* gas-phase ion-pair formation e⁻ + CoCl2(PMe3) → CoCl(PMe3)⁺ + Cl⁻ + e⁻: ωB97M-V//ωB97X-D3(BJ) (remark: not checked against measurements) thermodynamic energy threshold E$_{thr}$ at 0 K 7.06 eV